First-principles data

At the r²SCAN level, Hf2AlO3 (space group No. 14) shows a total magnetic moment per atom of 0.00 μ_B/atom.
At the r²SCAN level, Fe13Pt3 (space group Amm2) shows a bulk modulus of 192 GPa.
At the r²SCAN level, Mg2Si5N8 (space group Cc) shows a density ρ of 2.97 g/cm³, an energy relative to competing phases of 56 meV atom⁻¹ and a cohesive energy of 5.61 eV/atom.
According to r²SCAN, Cd5CuPd6 (space group No. 71) has a ΔHf of -0.40 eV/atom.